Computed values

zircon (ZrSiO4), Pd_Si defect, sublattice concentration 1/6 | SCAN (remark: doubtful: it includes the strain energy of another functional's geometry) | substitution energy E_sub 11.06 eV
hexagonal TaMoSi (P-62m) | DFT-PBEsol | density of states within about 0.4 eV of the Fermi energy 0.385 states/eV per atom
monoclinic Ba2Nb2O7 (110) (C2/m), 18.6 Å thick film | r2SCAN+rVV10 | surface energy σ 0.58 J/m²
V3W (Fm-3m), (110) surface, 10.6 Å film | DFT-r2SCAN | surface energy σ 2.85 J/m²
Nb6CN2 (P-31m) | DFT-r2SCAN | atomic volume 13.7 Å^3/atom
orthorhombic La6HfSc2 (Immm) | PET-OMat-S (machine-learned potential) | ΔHf 0.12 eV per atom
hexagonal ordered W0.25Mo0.75S2 (P-6m2), V_Mo^0 defect (site 2 of 2), relative to the pure elements, supercell of 48 atoms | r2SCAN+D3(BJ) | E_f 7.18 eV
Sc4PtPd2Zn (R-3m), Ta substituting for Sc (14-fold site), 1 in 16 | DFT-PBEsol | substitution energy E_sub 1.86 eV
monoclinic CaGaI3 (110) (C2/m), 6.5 Å thick film | DFT-HSE06 | E_vac − E_CBM 2.58 eV
tetragonal Bi7SbO4S8 (I4mm) | rev-vdW-DF2 | photon energy at which the absorption coefficient reaches 10 μm⁻¹ 1.417 eV | 589 nm reflectivity 47.32 % | refractive index at 589 nm 4.364 | k at 589 nm 2.089 | refractive index at 193 nm 0.994 | k at 193 nm 1.830
orthorhombic Ti3Pd4Al (Pmma), V_Al^0 defect, 32-atom host supercell | DFT-PBEsol | density of states within about 0.4 eV of the Fermi energy 0.983 states/eV per atom | spin polarization near EF 2.66 % | net spin magnetisation per cell 1.95 μB | highest spin magnetic moment among all atomic sites 0.374 μB
monoclinic NaH2I (P2_1/m), Br_I defect, sublattice concentration 1/8 | DD-RSH-CAM | calculated width of the largest electronic gap close to EF 7.231 eV | calculated HOMO-LUMO energy gap ΔEHL 7.231 eV
Ti5TaRu6 (Immm), (001) surface, 19.5 Å film | DFT-PBEsol | surface energy σ 2.73 J/m²
ScPt2In, (110)-oriented film, slab thickness of about 9 Å | DFT (LDA) | calculated band gap 0.00 eV
monoclinic Ca2Zn3In (010) (Cm), 6.8 Å thick film | DFT-HSE06 (remark: doubtful: it includes the strain energy of another functional's geometry) | surface energy σ 0.88 J/m²
tetragonal Fe4Pd5 (I4/mmm) | DFT-r2SCAN (remark: without LO-TO splitting) | top zone-centre optical mode 232 cm-1